crystal; space group; system; functional; ionization energy [eV]
Cr1 K1 Na2 O4(100) slab; I4̄2m; 14.4 Å film; HSE06 hybrid DFT; 5.45